{"formula": "aluminium diboride", "case": "(11-20)-oriented slab, roughly 8 angstroms thick", "xc": "DFT-LDA", "work function φ [eV]": 5.06}